Computed values

time-dependent r²SCAN run on IrRe6W (space group #187) finished: TDDFT principal electron energy-loss peak position = 28.5 eV
time-dependent LDA run on IrRe2B6 (space group #63) finished: TDDFT principal electron energy-loss peak position = 28.1 eV
time-dependent r²SCAN run on OsRe2Mo (space group #25) finished: TDDFT principal electron energy-loss peak position = 28.1 eV
time-dependent r²SCAN run on V3S5 (space group #12) finished: TDDFT principal electron energy-loss peak position = 21.9 eV